DFT results

* Lu6AsS4 (Cmcm): PBEsol computed band gap 0.00 eV
* Ga3BP4 (P-4m2), P-4m2 order: PBEsol volume 17.7 Å³ per atom
* Ni2CaAs2 (P4/nmm), (001) in-plane biaxial strain of -1.5%: r2SCAN (remark: doubtful: the k-mesh, or the interpolation on it, may be too coarse) density of states within about 0.2 eV of the Fermi level 0.572 states/eV per atom
* Pb3NiBa (I4mm), in the BaNiSn3 lattice: r2SCAN mean distance to the nearest neighbour 2.746 Å, mean distance from the Pb site to its first shell of neighbours 2.582 Å